DFT results

We ran AM05 on Ba4AuGa [P4/mmm] and found that its electronic density of states near the Fermi level (within about 0.4 eV) is 0.991 states/eV per atom.
When BaRhPt2Ga4(10-10) [R-3m] (3.7 Å film) is calculated with r²SCAN+SOC, the vacuum work function is 3.83 eV.
When MnCu2Zn6(001) [C2/m] (11.3 Å film) is calculated with r2SCAN (remark: not the ground state; doubtful), the degree of spin polarisation around E_F is -15.15 %.
When a neutral missing aluminum atom (V_Al) in In2AlP3 [C222_1] (24-atom cell) is calculated with r2SCAN, the mean radial displacement of the defect's first coordination shell (positive outward) is -0.074 Å and the max. displacement of host atoms is 0.121 Å.
We ran r²SCAN+rVV10 on a neutral Pt-on-S antisite (next to 3 Nb) in PtNb2S4Se2 [C2/m] (27-atom cell) and found that its electronic density of states near the Fermi level (within about 0.4 eV) is 0.160 states/eV per atom.
We ran r²SCAN+D3(BJ) on Si substituting for O (5-fold site) in Cd2SnO4 [Pbam] (1 in 16) (remark: doubtful: the moment doesn't fit the electron count, so bands are partly filled on this k-mesh) and found that its total magnetic moment per cell is 1.5 Bohr magnetons and its largest local spin magnetic moment μ_spin is 0.420 Bohr magnetons.
We ran r2SCAN on Mg4RhNi(100) [I422] (9.3 Å film) and found that its average nearest-neighbor distance ⟨d_NN⟩ is 2.589 Å, its geometric slab thickness excluding atomic radii is 8.218 Å and its shortest interatomic distance is 2.552 Å.
When a substitutional rhenium impurity at the gallium site (Re_Ga) in chromium gallium carbide MAX phase (1 in 8) is calculated with r2SCAN (remark: doubtful), the a-axis length is 2.910 Å, the c lattice constant is 12.69 Å and the atomic volume change ΔΩ/Ω_0 is 6.880 %.